DFT results

Compound & Space group & Theory & Result \\
\hline
hexagonal Ag1 Ba1 P1 (10$\bar{1}$2) surface & P6$_3$/mmc, no. 194 & GGA-PBE & surface energy 0.54 J m-2 \\
orthorhombic Cl3 K1 Sn1 & Pnma, no. 62 & HSE & computed energy band gap 3.93 eV \\